| Crystal | Space group | Case | Theory | Remark | Result |
|---|---|---|---|---|---|
| As₅Bi₃O₁₂ | P1 | - | r2SCAN+D3(BJ) | - | calculated energy gap 3.01 eV |
| C₂NbSi | P6₃mc | - | SevenNet-0 (machine-learned potential) | doubtful: it relaxed to a cell whose proportions differ from the given one's by over 8% | stiffness matrix element C44 65.42 GPa |
| tungsten telluride (WTe₂) | - | nanosheet, uniaxial strain of +1.5% parallel to the shortest primitive vector | PBEsol | - | electron affinity 3.65 eV |
| ZrNF | P-43m | - | PBEsol | - | volume 11.7 A^3/atom |